Computed values

With QSGW, we obtain for alpha-GeSe [Pnma] a calculated band gap E_g of 1.45 eV. Measurements on it find a band gap of 1.16 eV (orthorhombic).